Simulation summary

* ZrMgAs2Se6 (P-3m1): r²SCAN+rVV10 enthalpy of formation -0.79 eV per atom
* AgPd2Ni (P4/mmm): r²SCAN (remark: the magnetic order is undecided) max. atomic moment 1.08 μB, spontaneous magnetization 0.00 T, magnitude of the spin polarization at the Fermi level 0.00 %, energy of the lowest non-ferromagnetic order relative to the ferromagnetic state -1 meV per magnetic atom
* Cd3Pr(331) surface (Fm-3m): r²SCAN work function φ 3.89 eV
* NbYF6 (P-1): r²SCAN+rVV10 net spin moment 0.00 Bohr magnetons per atom
* AlBe4Y(211) surface (F-43m): r²SCAN (remark: perhaps lowered by a distortion) γ_surf 0.90 J m⁻²
* ScMoO4F (P4/nmm): HSE net spin moment 0.00 Bohr magnetons per atom
* Ti2W5Fe6 (R-3m): LDA enthalpy of formation -0.14 eV per atom
* Ga4ScN5 (Pmn2_1): r²SCAN average volume per atom 11.4 Å³ per atom